Relaxed structures from a DFT study of Co(Me-amd)2 adsorbed on Si-terminated CoSi2(111) precovered with 6.1 I per nm²

They can include metastable forms and reference structures, such as a clean host or a free molecule. Learned potentials proposed many of the starting structures, and made any amorphous part.

A slab (C8Co49H18I9N4Si96, net moment 1.3 μB), relaxed in rev-vdW-DF2 with the first 72 atoms held:
184
Lattice="13.1029 0 0 -6.5515 11.3475 0 0 0 30" pbc="T T F"
Si 4.368 0 6
Si 10.919 0 6
Si 1.092 1.891 6
Si 7.643 1.891 6
Si -2.184 3.783 6
Si 4.368 3.783 6
Si 1.092 5.674 6
Si 7.643 5.674 6
Si -2.184 7.565 6
Si 4.368 7.565 6
Si -5.46 9.456 6
Si 1.092 9.456 6
Co 2.184 0 6.772
Co 8.735 0 6.772
Co -1.092 1.891 6.772
Co 5.46 1.891 6.772
Co 2.184 3.783 6.772
Co 8.735 3.783 6.772
Co -1.092 5.674 6.772
Co 5.459 5.674 6.772
Co -4.368 7.565 6.772
Co 2.184 7.565 6.772
Co -1.092 9.456 6.772
Co 5.459 9.456 6.772
Si 0 0 7.544
Si 6.551 0 7.544
Si 3.276 1.891 7.544
Si 9.827 1.891 7.544
Si 0 3.783 7.544
Si 6.551 3.783 7.544
Si -3.276 5.674 7.544
Si 3.276 5.674 7.544
Si 0 7.565 7.544
Si 6.551 7.565 7.544
Si -3.276 9.456 7.544
Si 3.276 9.456 7.544
Si 2.184 0 9.088
Si 8.735 0 9.088
Si -1.092 1.891 9.088
Si 5.46 1.891 9.088
Si 2.184 3.783 9.088
Si 8.735 3.783 9.088
Si -1.092 5.674 9.088
Si 5.459 5.674 9.088
Si -4.368 7.565 9.088
Si 2.184 7.565 9.088
Si -1.092 9.456 9.088
Si 5.459 9.456 9.088
Co 0 0 9.861
Co 6.551 0 9.861
Co 3.276 1.891 9.861
Co 9.827 1.891 9.861
Co 0 3.783 9.861
Co 6.551 3.783 9.861
Co -3.276 5.674 9.861
Co 3.276 5.674 9.861
Co 0 7.565 9.861
Co 6.551 7.565 9.861
Co -3.276 9.456 9.861
Co 3.276 9.456 9.861
Si 4.368 0 10.633
Si 10.919 0 10.633
Si 1.092 1.891 10.633
Si 7.643 1.891 10.633
Si -2.184 3.783 10.633
Si 4.368 3.783 10.633
Si 1.092 5.674 10.633
Si 7.643 5.674 10.633
Si -2.184 7.565 10.633
Si 4.368 7.565 10.633
Si -5.46 9.456 10.633
Si 1.092 9.456 10.633
Si 6.603 0.002 12.18
Si 3.198 1.895 12.164
Si 9.75 1.879 12.165
Si 0.051 3.781 12.18
Si 6.612 3.779 12.189
Si 3.2 5.663 12.165
Si 9.751 5.674 12.164
Si 0.063 7.56 12.187
Si 6.602 7.565 12.181
Si -3.353 9.446 12.164
Si 3.2 9.457 12.165
Si -6.491 11.343 12.189
Co 4.318 0.001 12.853
Co 4.344 3.779 12.879
Co 10.87 3.779 12.855
Co -2.206 7.56 12.874
Co 4.319 7.564 12.858
Co 4.345 11.342 12.879
Co 1.106 1.899 13.211
Co 7.662 1.88 13.221
Co 1.11 5.661 13.219
Co 7.657 5.681 13.206
Co -5.442 9.446 13.215
Co 1.106 9.464 13.208
Si 5.406 1.882 13.489
Si 11.953 1.899 13.481
Si -1.146 5.661 13.484
Si 5.402 5.682 13.484
Si 5.406 9.445 13.493
Si -1.151 9.466 13.471
Si 2.268 0 13.834
Si 8.819 3.783 13.836
Si 2.268 7.564 13.836
Si 8.852 0 13.856
Si 2.3 3.782 13.856
Si -4.251 7.565 13.853
Si -1.932 3.766 15.105
Si 4.693 3.778 15.147
Si -1.852 7.557 15.139
Si 4.619 7.553 15.111
Si -1.931 11.338 15.101
Si 4.694 11.338 15.147
Si 1.562 1.887 15.476
Si 8.124 1.891 15.491
Si 1.573 5.673 15.49
Si 8.109 5.671 15.473
Si -4.982 9.455 15.485
Si 1.563 9.453 15.475
Co -0.672 1.904 15.672
Co 5.882 1.86 15.685
Co -0.669 5.635 15.676
Co 5.877 5.691 15.677
Co 5.88 9.422 15.693
Co -0.67 9.477 15.655
Co 2.595 0.013 16.239
Co 9.145 3.799 16.243
Co 2.593 7.579 16.245
Co 2.676 3.781 16.334
Co -3.872 7.564 16.316
Co 2.676 11.345 16.333
Si 0.257 3.769 16.535
Si 6.812 7.552 16.548
Si 0.257 11.335 16.532
Si 3.879 1.887 16.621
Si -2.672 5.672 16.61
Si 0.26 7.568 16.65
Si -2.655 9.453 16.648
Si 3.878 9.451 16.627
Si 0.266 0 16.666
Si 10.443 1.888 16.664
Si 6.815 3.783 16.665
Si 3.89 5.674 16.671
I 10.054 3.532 18.769
I 1.601 3.712 18.781
I 3.476 7.33 18.79
I 8.182 7.515 18.758
I -3.036 11.095 18.759
I 1.591 11.27 18.773
I -0.534 7.511 19.089
I 6.098 3.728 19.152
I 6.111 11.313 19.165
H 8.327 5.094 21.192
H -0.673 3.781 21.277
H -0.191 9.861 21.444
H 0.875 5.91 21.578
H 7.021 9.225 21.617
H -4.784 11.271 21.653
H -1.2 11.262 21.864
H 7.208 7.511 22.045
H 9.115 3.807 22.129
C 8.877 4.883 22.124
N -4.115 8.592 22.066
N -2.111 9.363 22.076
C -0.96 10.223 22.145
H 3.344 0.523 22.24
C -1.218 3.932 22.224
N -3.05 5.705 22.225
Co -2.566 7.526 22.151
C -3.394 9.72 22.157
H 11.103 3.167 22.293
C -1.774 5.319 22.275
N -1.035 6.436 22.345
C 7.562 8.524 22.277
C 0.405 6.453 22.418
H 0.757 7.491 22.374
C -3.964 11.087 22.365
H -0.499 3.779 23.043
H 8.194 5.086 22.966
H -0.519 10.233 23.158
H 7.282 8.749 23.324
H 0.769 6.011 23.365
H -4.382 11.167 23.382

A slab (C8Co49H18I9N4Si96, net moment 1.3 μB), relaxed in rev-vdW-DF2 with the first 72 atoms held:
184
Lattice="13.1029 0 0 -6.5515 11.3475 0 0 0 30" pbc="T T F"
Si 4.368 0 6
Si 10.919 0 6
Si 1.092 1.891 6
Si 7.643 1.891 6
Si -2.184 3.783 6
Si 4.368 3.783 6
Si 1.092 5.674 6
Si 7.643 5.674 6
Si -2.184 7.565 6
Si 4.368 7.565 6
Si -5.46 9.456 6
Si 1.092 9.456 6
Co 2.184 0 6.772
Co 8.735 0 6.772
Co -1.092 1.891 6.772
Co 5.46 1.891 6.772
Co 2.184 3.783 6.772
Co 8.735 3.783 6.772
Co -1.092 5.674 6.772
Co 5.459 5.674 6.772
Co -4.368 7.565 6.772
Co 2.184 7.565 6.772
Co -1.092 9.456 6.772
Co 5.459 9.456 6.772
Si 0 0 7.544
Si 6.551 0 7.544
Si 3.276 1.891 7.544
Si 9.827 1.891 7.544
Si 0 3.783 7.544
Si 6.551 3.783 7.544
Si -3.276 5.674 7.544
Si 3.276 5.674 7.544
Si 0 7.565 7.544
Si 6.551 7.565 7.544
Si -3.276 9.456 7.544
Si 3.276 9.456 7.544
Si 2.184 0 9.088
Si 8.735 0 9.088
Si -1.092 1.891 9.088
Si 5.46 1.891 9.088
Si 2.184 3.783 9.088
Si 8.735 3.783 9.088
Si -1.092 5.674 9.088
Si 5.459 5.674 9.088
Si -4.368 7.565 9.088
Si 2.184 7.565 9.088
Si -1.092 9.456 9.088
Si 5.459 9.456 9.088
Co 0 0 9.861
Co 6.551 0 9.861
Co 3.276 1.891 9.861
Co 9.827 1.891 9.861
Co 0 3.783 9.861
Co 6.551 3.783 9.861
Co -3.276 5.674 9.861
Co 3.276 5.674 9.861
Co 0 7.565 9.861
Co 6.551 7.565 9.861
Co -3.276 9.456 9.861
Co 3.276 9.456 9.861
Si 4.368 0 10.633
Si 10.919 0 10.633
Si 1.092 1.891 10.633
Si 7.643 1.891 10.633
Si -2.184 3.783 10.633
Si 4.368 3.783 10.633
Si 1.092 5.674 10.633
Si 7.643 5.674 10.633
Si -2.184 7.565 10.633
Si 4.368 7.565 10.633
Si -5.46 9.456 10.633
Si 1.092 9.456 10.633
Si 3.2 1.894 12.164
Si 9.752 1.881 12.164
Si 0.052 3.782 12.181
Si 6.611 3.779 12.187
Si 3.197 5.664 12.166
Si 9.749 5.675 12.164
Si 0.061 7.562 12.187
Si 6.604 7.563 12.182
Si -3.354 9.445 12.165
Si 3.2 9.457 12.165
Si -6.49 11.346 12.189
Si 0.048 11.345 12.179
Co 4.343 3.779 12.878
Co 10.872 3.779 12.854
Co -2.209 7.561 12.876
Co 4.321 7.563 12.858
Co -2.236 11.346 12.856
Co 4.345 11.345 12.876
Co 1.109 1.901 13.209
Co 7.658 1.877 13.206
Co 1.108 5.665 13.224
Co 7.657 5.677 13.213
Co -5.443 9.446 13.215
Co 1.105 9.463 13.21
Si 5.403 1.88 13.489
Si 11.956 1.901 13.487
Si -1.148 5.663 13.48
Si 5.403 5.681 13.482
Si 5.405 9.447 13.487
Si -1.152 9.465 13.479
Si 2.265 0 13.837
Si 8.82 3.777 13.833
Si 2.272 7.565 13.838
Si 2.299 11.345 13.849
Si 2.3 3.784 13.858
Si -4.253 7.562 13.857
Si -1.93 3.787 15.103
Si 4.693 3.774 15.147
Si 4.625 7.548 15.11
Si -1.849 7.561 15.144
Si -1.94 11.333 15.107
Si 4.687 11.343 15.142
Si 1.555 1.891 15.476
Si 8.103 1.883 15.474
Si 1.579 5.678 15.494
Si 8.13 5.66 15.48
Si 1.557 9.446 15.477
Si -4.978 9.452 15.484
Co -0.683 1.913 15.687
Co 5.868 1.852 15.688
Co -0.658 5.648 15.665
Co 5.89 5.68 15.67
Co 5.881 9.428 15.681
Co -0.674 9.48 15.667
Co 2.585 0.014 16.248
Co 9.147 3.755 16.238
Co 2.602 7.581 16.249
Co 2.674 3.783 16.332
Co -3.868 7.557 16.315
Co 2.666 11.338 16.323
Si 0.255 3.78 16.534
Si 6.813 7.554 16.52
Si 0.255 11.337 16.548
Si 3.868 1.887 16.62
Si 10.418 1.886 16.62
Si 3.881 9.454 16.617
Si 0.258 0 16.659
Si 6.818 3.769 16.665
Si -2.651 5.666 16.656
Si 3.904 5.67 16.673
Si 0.267 7.567 16.658
Si -2.662 9.452 16.663
I 8.146 7.525 18.733
I 1.595 3.699 18.775
I 10.049 4.075 18.764
I 3.499 7.288 18.792
I -3.064 11.087 18.784
I 1.615 11.328 18.783
I -0.48 7.547 19.106
I 6.108 3.7 19.153
I 6.074 11.304 19.157
H -0.758 2.327 21.223
H 0.94 5.755 21.287
H -5.284 9.525 21.447
H 7.162 5.682 21.506
H -1.69 9.856 21.547
H 9.776 2.275 21.635
H 8.473 3.477 21.745
H 6.717 7.363 21.875
Co -2.612 6.124 22.149
N 8.768 6.891 22.079
C -0.659 2.812 22.21
C 9.421 3.157 22.198
C -1.402 4.108 22.222
N 10.369 4.243 22.154
C 7.375 6.53 22.174
N -2.508 8.013 22.196
C -3.84 8.127 22.205
N -0.891 5.34 22.265
C 0.508 5.682 22.302
H -0.555 8.72 22.288
C -4.635 9.389 22.328
H 0.41 2.955 22.407
C -1.58 9.107 22.35
H -3.979 10.263 22.405
H 0.63 6.662 22.783
H 1.097 4.95 22.879
H -1.072 2.118 22.958
H 9.212 2.84 23.237
H 7.104 6.229 23.203
H -5.285 9.355 23.217
H -1.693 9.617 23.324

A slab (C8Co49H18I9N4Si96), relaxed in rev-vdW-DF2 with the first 72 atoms held:
184
Lattice="13.1029 0 0 -6.5515 11.3475 0 0 0 30" pbc="T T F"
Si 4.368 0 6
Si 10.919 0 6
Si 1.092 1.891 6
Si 7.643 1.891 6
Si -2.184 3.783 6
Si 4.368 3.783 6
Si 1.092 5.674 6
Si 7.643 5.674 6
Si -2.184 7.565 6
Si 4.368 7.565 6
Si -5.46 9.456 6
Si 1.092 9.456 6
Co 2.184 0 6.772
Co 8.735 0 6.772
Co -1.092 1.891 6.772
Co 5.46 1.891 6.772
Co 2.184 3.783 6.772
Co 8.735 3.783 6.772
Co -1.092 5.674 6.772
Co 5.459 5.674 6.772
Co -4.368 7.565 6.772
Co 2.184 7.565 6.772
Co -1.092 9.456 6.772
Co 5.459 9.456 6.772
Si 0 0 7.544
Si 6.551 0 7.544
Si 3.276 1.891 7.544
Si 9.827 1.891 7.544
Si 0 3.783 7.544
Si 6.551 3.783 7.544
Si -3.276 5.674 7.544
Si 3.276 5.674 7.544
Si 0 7.565 7.544
Si 6.551 7.565 7.544
Si -3.276 9.456 7.544
Si 3.276 9.456 7.544
Si 2.184 0 9.088
Si 8.735 0 9.088
Si -1.092 1.891 9.088
Si 5.46 1.891 9.088
Si 2.184 3.783 9.088
Si 8.735 3.783 9.088
Si -1.092 5.674 9.088
Si 5.459 5.674 9.088
Si -4.368 7.565 9.088
Si 2.184 7.565 9.088
Si -1.092 9.456 9.088
Si 5.459 9.456 9.088
Co 0 0 9.861
Co 6.551 0 9.861
Co 3.276 1.891 9.861
Co 9.827 1.891 9.861
Co 0 3.783 9.861
Co 6.551 3.783 9.861
Co -3.276 5.674 9.861
Co 3.276 5.674 9.861
Co 0 7.565 9.861
Co 6.551 7.565 9.861
Co -3.276 9.456 9.861
Co 3.276 9.456 9.861
Si 4.368 0 10.633
Si 10.919 0 10.633
Si 1.092 1.891 10.633
Si 7.643 1.891 10.633
Si -2.184 3.783 10.633
Si 4.368 3.783 10.633
Si 1.092 5.674 10.633
Si 7.643 5.674 10.633
Si -2.184 7.565 10.633
Si 4.368 7.565 10.633
Si -5.46 9.456 10.633
Si 1.092 9.456 10.633
Si 6.596 0.012 12.166
Si 3.3 1.915 12.15
Si 9.806 1.907 12.181
Si -0.015 3.805 12.154
Si 6.559 3.785 12.196
Si 3.242 5.649 12.191
Si 9.803 5.686 12.162
Si -0.013 7.549 12.173
Si 6.546 7.547 12.164
Si -3.258 9.43 12.154
Si 3.289 9.455 12.171
Si 6.54 11.331 12.162
Co 4.408 0.01 12.874
Co 1.104 1.916 12.894
Co 4.362 7.536 12.923
Co 1.122 9.456 12.919
Co 10.903 0.009 13.006
Co 7.649 1.887 13.033
Co -2.197 3.832 12.96
Co 4.369 3.775 12.986
Co 1.041 5.665 13.02
Co 7.639 5.696 13.006
Co -2.202 7.544 13.025
Co -5.432 9.42 12.976
Si 2.212 0.02 13.512
Si -1.092 1.928 13.551
Si 5.453 9.439 13.627
Si -1.056 9.464 13.605
Si 5.466 1.891 13.735
Si 2.179 3.786 13.736
Si 8.726 3.801 13.733
Si 5.455 5.653 13.741
Si 2.175 7.555 13.691
Si -1.112 5.666 13.821
Si 8.719 7.534 13.825
Si 2.175 11.334 13.791
Si -2.196 11.28 15.096
Si 1.019 1.828 15.154
Si 4.318 7.575 15.191
Si 1.119 9.409 15.215
Si 4.363 3.737 15.288
Si 10.859 3.836 15.276
Si 0.984 5.683 15.338
Si 7.658 5.667 15.346
Si -2.296 7.408 15.262
Si 7.642 9.383 15.261
Si 7.635 1.882 15.368
Si 4.273 11.3 15.366
Co -4.403 11.277 15.743
Co 11.935 1.888 15.782
Co -1.083 9.343 15.852
Co 5.472 9.454 15.89
Co 8.731 3.799 16.041
Co 2.145 7.548 16.011
Co 5.401 1.784 16.084
Co 2.111 3.7 16.069
Co 5.423 5.604 16.068
Co 2.151 11.278 16.17
Si 3.162 1.767 16.423
Co -1.228 5.697 16.364
Co 8.687 7.524 16.433
Si -0.075 3.666 16.504
Si 3.203 5.684 16.55
Si 6.446 7.582 16.502
Si -0.096 11.204 16.47
Si -0.016 0.068 16.612
Si -3.228 9.579 16.56
Si 9.844 1.901 16.756
Si 6.565 3.676 16.823
Si 3.356 9.353 16.827
Si 0.123 7.605 17.128
Si 9.639 5.565 17.234
Co -2.156 7.863 17.504
H -4.76 9.941 18.234
N 8.385 7.869 18.385
I 4.338 0.98 18.541
I 5.407 6.451 18.544
H 6.745 9.227 18.476
I 2.74 4.083 18.604
I -0.723 4.705 18.733
I 1.093 10.93 18.66
H 2.477 7.101 18.759
C 7.805 9.139 18.762
I 0.595 0.927 19.045
N 0.481 7.626 18.96
N 9.204 5.822 19.057
I 10.239 1.797 19.266
C 8.517 6.946 19.33
N -1.666 8.374 19.302
I 6.774 3.347 19.427
I 4.24 9.62 19.435
H -3.201 9.772 19.55
C 1.743 7.231 19.559
C -0.477 8.056 19.793
H -5.221 9.362 19.83
H 10.048 4.123 19.955
H 1.645 6.281 20.109
C 9.62 5.076 20.245
H 2.125 8.006 20.234
C -2.491 9.221 20.163
C 7.906 7.09 20.705
H -1.885 9.969 20.699
H -2.735 5.657 20.817
H 7.204 7.923 20.767
H 8.77 4.844 20.896
H 7.351 6.168 20.931
H -3.054 8.64 20.912
C -0.172 8.163 21.264
H 8.669 7.205 21.49
H 0.482 9.029 21.469
H 0.365 7.269 21.605
H -1.081 8.267 21.862

A slab (C8Co49H18I9N4Si96, net moment 1.3 μB), relaxed in rev-vdW-DF2 with the first 72 atoms held:
184
Lattice="13.1029 0 0 -6.5515 11.3475 0 0 0 30" pbc="T T F"
Si 4.368 0 6
Si 10.919 0 6
Si 1.092 1.891 6
Si 7.643 1.891 6
Si -2.184 3.783 6
Si 4.368 3.783 6
Si 1.092 5.674 6
Si 7.643 5.674 6
Si -2.184 7.565 6
Si 4.368 7.565 6
Si -5.46 9.456 6
Si 1.092 9.456 6
Co 2.184 0 6.772
Co 8.735 0 6.772
Co -1.092 1.891 6.772
Co 5.46 1.891 6.772
Co 2.184 3.783 6.772
Co 8.735 3.783 6.772
Co -1.092 5.674 6.772
Co 5.459 5.674 6.772
Co -4.368 7.565 6.772
Co 2.184 7.565 6.772
Co -1.092 9.456 6.772
Co 5.459 9.456 6.772
Si 0 0 7.544
Si 6.551 0 7.544
Si 3.276 1.891 7.544
Si 9.827 1.891 7.544
Si 0 3.783 7.544
Si 6.551 3.783 7.544
Si -3.276 5.674 7.544
Si 3.276 5.674 7.544
Si 0 7.565 7.544
Si 6.551 7.565 7.544
Si -3.276 9.456 7.544
Si 3.276 9.456 7.544
Si 2.184 0 9.088
Si 8.735 0 9.088
Si -1.092 1.891 9.088
Si 5.46 1.891 9.088
Si 2.184 3.783 9.088
Si 8.735 3.783 9.088
Si -1.092 5.674 9.088
Si 5.459 5.674 9.088
Si -4.368 7.565 9.088
Si 2.184 7.565 9.088
Si -1.092 9.456 9.088
Si 5.459 9.456 9.088
Co 0 0 9.861
Co 6.551 0 9.861
Co 3.276 1.891 9.861
Co 9.827 1.891 9.861
Co 0 3.783 9.861
Co 6.551 3.783 9.861
Co -3.276 5.674 9.861
Co 3.276 5.674 9.861
Co 0 7.565 9.861
Co 6.551 7.565 9.861
Co -3.276 9.456 9.861
Co 3.276 9.456 9.861
Si 4.368 0 10.633
Si 10.919 0 10.633
Si 1.092 1.891 10.633
Si 7.643 1.891 10.633
Si -2.184 3.783 10.633
Si 4.368 3.783 10.633
Si 1.092 5.674 10.633
Si 7.643 5.674 10.633
Si -2.184 7.565 10.633
Si 4.368 7.565 10.633
Si -5.46 9.456 10.633
Si 1.092 9.456 10.633
Si 3.2 1.892 12.164
Si 9.749 1.88 12.165
Si 0.048 3.781 12.179
Si 6.613 3.781 12.189
Si 3.201 5.664 12.164
Si 9.752 5.677 12.164
Si 0.06 7.561 12.188
Si 6.604 7.564 12.181
Si -3.354 9.446 12.166
Si 3.197 9.457 12.164
Si -6.49 11.344 12.187
Si 0.053 11.345 12.182
Co 4.346 3.78 12.876
Co 10.867 3.781 12.855
Co -2.208 7.562 12.878
Co 4.32 7.561 12.854
Co -2.23 11.345 12.858
Co 4.343 11.343 12.876
Co 1.106 1.898 13.21
Co 7.66 1.881 13.215
Co 1.107 5.66 13.207
Co 7.661 5.683 13.209
Co -5.443 9.447 13.224
Co 1.107 9.46 13.214
Si 5.405 1.882 13.486
Si 11.951 1.9 13.479
Si -1.148 5.663 13.489
Si 5.405 5.683 13.487
Si 5.404 9.446 13.479
Si -1.148 9.464 13.483
Si 2.272 0 13.837
Si 2.299 3.78 13.849
Si 8.817 3.783 13.837
Si 2.269 7.56 13.834
Si -4.251 7.567 13.857
Si 2.3 11.345 13.858
Si -1.94 3.769 15.107
Si 4.688 3.778 15.142
Si -1.858 7.557 15.147
Si 4.622 7.569 15.104
Si -1.926 11.331 15.11
Si 4.703 11.344 15.144
Si 1.558 1.881 15.477
Si 8.126 1.887 15.484
Si 1.553 5.666 15.475
Si 8.107 5.674 15.476
Si 1.579 9.443 15.481
Si -4.972 9.46 15.494
Co -0.673 1.916 15.668
Co 5.881 1.863 15.68
Co -0.683 5.635 15.688
Co 5.869 5.695 15.687
Co 5.894 9.431 15.664
Co -0.661 9.463 15.671
Co 2.603 0.015 16.248
Co 9.138 3.796 16.248
Co 2.597 7.537 16.24
Co 2.667 3.773 16.323
Co -3.877 7.566 16.333
Co 2.684 11.34 16.317
Si 0.256 3.773 16.549
Si 6.807 7.563 16.534
Si 0.261 11.337 16.52
Si 3.882 1.889 16.617
Si -2.682 5.67 16.621
Si 3.868 5.668 16.62
Si 0.267 0.002 16.655
Si 10.442 1.888 16.661
Si 6.811 3.781 16.659
Si 0.268 7.551 16.666
Si 3.902 9.449 16.656
Si -2.647 9.453 16.672
I 1.594 11.312 18.733
I 10.042 3.526 18.785
I 1.617 3.764 18.784
I 8.146 7.484 18.775
I 3.502 7.862 18.764
I -3.053 11.075 18.792
I 6.07 11.326 19.103
I 6.078 3.739 19.158
I -0.44 7.489 19.156
H 5.8 6.107 21.223
H 7.515 9.534 21.289
H 7.923 2.031 21.432
H 0.637 9.504 21.519
H 11.437 2.338 21.601
H 3.223 6.074 21.64
H 1.931 7.288 21.728
H 0.209 11.193 21.869
N 3.832 8.04 22.146
Co 3.972 9.919 22.142
N 2.257 10.703 22.069
N 10.646 0.461 22.185
C 9.315 0.587 22.201
H -0.499 1.158 22.216
C 5.892 6.587 22.213
C 2.873 6.964 22.192
C 5.163 7.892 22.221
C 0.862 10.358 22.176
C 8.531 1.854 22.335
N 5.684 9.119 22.266
C 7.086 9.45 22.303
C 11.586 1.543 22.353
H 6.959 6.718 22.425
H 9.194 2.717 22.473
H -5.887 10.424 22.797
H 7.672 8.706 22.869
H 5.462 5.895 22.953
H 7.842 1.797 23.192
H 2.651 6.658 23.232
H 0.592 10.072 23.209
H 11.525 1.997 23.359

A slab (Co48I9Si96), relaxed in rev-vdW-DF2 with the first 72 atoms held:
153
Lattice="13.1029 0 0 -6.5515 11.3475 0 0 0 30" pbc="T T F"
Si 4.368 0 6
Si 10.919 0 6
Si 1.092 1.891 6
Si 7.643 1.891 6
Si -2.184 3.783 6
Si 4.368 3.783 6
Si 1.092 5.674 6
Si 7.643 5.674 6
Si -2.184 7.565 6
Si 4.368 7.565 6
Si -5.46 9.456 6
Si 1.092 9.456 6
Co 2.184 0 6.772
Co 8.735 0 6.772
Co -1.092 1.891 6.772
Co 5.46 1.891 6.772
Co 2.184 3.783 6.772
Co 8.735 3.783 6.772
Co -1.092 5.674 6.772
Co 5.459 5.674 6.772
Co -4.368 7.565 6.772
Co 2.184 7.565 6.772
Co -1.092 9.456 6.772
Co 5.459 9.456 6.772
Si 0 0 7.544
Si 6.551 0 7.544
Si 3.276 1.891 7.544
Si 9.827 1.891 7.544
Si 0 3.783 7.544
Si 6.551 3.783 7.544
Si -3.276 5.674 7.544
Si 3.276 5.674 7.544
Si 0 7.565 7.544
Si 6.551 7.565 7.544
Si -3.276 9.456 7.544
Si 3.276 9.456 7.544
Si 2.184 0 9.088
Si 8.735 0 9.088
Si -1.092 1.891 9.088
Si 5.46 1.891 9.088
Si 2.184 3.783 9.088
Si 8.735 3.783 9.088
Si -1.092 5.674 9.088
Si 5.459 5.674 9.088
Si -4.368 7.565 9.088
Si 2.184 7.565 9.088
Si -1.092 9.456 9.088
Si 5.459 9.456 9.088
Co 0 0 9.861
Co 6.551 0 9.861
Co 3.276 1.891 9.861
Co 9.827 1.891 9.861
Co 0 3.783 9.861
Co 6.551 3.783 9.861
Co -3.276 5.674 9.861
Co 3.276 5.674 9.861
Co 0 7.565 9.861
Co 6.551 7.565 9.861
Co -3.276 9.456 9.861
Co 3.276 9.456 9.861
Si 4.368 0 10.633
Si 10.919 0 10.633
Si 1.092 1.891 10.633
Si 7.643 1.891 10.633
Si -2.184 3.783 10.633
Si 4.368 3.783 10.633
Si 1.092 5.674 10.633
Si 7.643 5.674 10.633
Si -2.184 7.565 10.633
Si 4.368 7.565 10.633
Si -5.46 9.456 10.633
Si 1.092 9.456 10.633
Si 3.199 1.893 12.165
Si 9.748 1.879 12.166
Si 0.048 3.78 12.178
Si 6.615 3.78 12.189
Si 3.2 5.664 12.165
Si 9.751 5.677 12.164
Si 0.062 7.563 12.188
Si 6.603 7.566 12.18
Si -3.355 9.446 12.166
Si 3.196 9.459 12.165
Si -6.491 11.344 12.188
Si 0.053 11.345 12.181
Co 4.347 3.779 12.875
Co 10.868 3.78 12.854
Co -2.207 7.562 12.877
Co 4.319 7.564 12.855
Co -2.23 11.346 12.855
Co 4.342 11.344 12.879
Co 1.105 1.899 13.209
Co 7.661 1.878 13.218
Co 1.107 5.66 13.207
Co 7.659 5.684 13.206
Co -5.444 9.447 13.221
Co 1.107 9.462 13.22
Si 5.406 1.881 13.485
Si 11.951 1.899 13.482
Si -1.149 5.663 13.486
Si 5.403 5.684 13.482
Si 5.403 9.447 13.485
Si -1.148 9.464 13.48
Si 2.271 0.001 13.836
Si 8.817 3.783 13.836
Si 2.268 7.561 13.836
Si 2.301 3.78 13.851
Si -4.25 7.567 13.859
Si 2.302 11.344 13.865
Si -1.938 3.768 15.105
Si 4.695 3.778 15.142
Si -1.855 7.557 15.147
Si 4.621 7.572 15.105
Si -1.926 11.332 15.106
Si 4.699 11.343 15.151
Si 1.558 1.883 15.477
Si 8.128 1.885 15.49
Si 1.554 5.665 15.476
Si 8.11 5.675 15.476
Si 1.58 9.445 15.49
Si -4.975 9.46 15.492
Co -0.673 1.914 15.67
Co 5.885 1.86 15.676
Co -0.68 5.633 15.681
Co 5.873 5.701 15.675
Co 5.89 9.432 15.673
Co -0.66 9.468 15.665
Co 2.602 0.016 16.239
Co 9.139 3.796 16.236
Co 2.595 7.538 16.236
Co 2.675 3.775 16.323
Co -3.871 7.567 16.329
Co 2.686 11.339 16.337
Si 6.811 7.563 16.542
Si 0.261 11.337 16.53
Si 3.886 1.887 16.62
Si 0.256 3.773 16.554
Si -2.678 5.668 16.625
Si 3.878 5.669 16.621
Si 0.267 0.003 16.67
Si 10.444 1.892 16.672
Si 6.812 3.784 16.662
Si 0.264 7.553 16.665
Si 3.9 9.444 16.673
Si -2.646 9.456 16.669
I 10.048 3.557 18.764
I 1.616 3.771 18.769
I 8.149 7.505 18.762
I 3.505 7.767 18.764
I -3.036 11.1 18.766
I 1.575 11.338 18.756
I 12.684 0 19.134
I 6.092 3.78 19.124
I -0.437 7.511 19.128
